crystal; symmetry; case; theory; remark; isotropic principal value of the saddle's elastic dipole less the ground state's orientation average (positive if it expands the crystal) [eV]
zinc-blende GaP; -; Cu_{i} diffusion, path: the lowest for long-range travel, charge +1; HSE06; not checked against measurements; -0.40
Ta; Im-3m; diffusion of tantalum-site copper via tantalum vacancies, path: the lowest for long-range travel; PBEsol; this method missed its lab check; 2.9